First-principles data

Task: estimate the MS1 result for the (110) surface of Y3Cu4Si2 (space group C2/m) (7.6 Å film).
Answer: work function 3.83 eV